Simulation summary

| Compound | Case | Theory | Remark | r(F-C) [Å] | F(adsorbate)-Hf(surface) bond distance [Å] | Vertical distance above the highest heavy atom of the adsorbate-free surface [Å] |
|---|---|---|---|---|---|---|
| fluorinated (001) surface of monoclinic HfO2 with a bridging F coverage of 7.6 nm⁻² | F atom (bonded to C, and to Hf of the surface) of intact adsorbed hexafluoroacetylacetone (enol), 0.95 nm⁻² coverage | r²SCAN+rVV10 | one of several forms of this termination; the surface is metastable, as it has a lower form; at best metastable, as a reacted form is lower | 1.42 | 2.41 | 1.1 |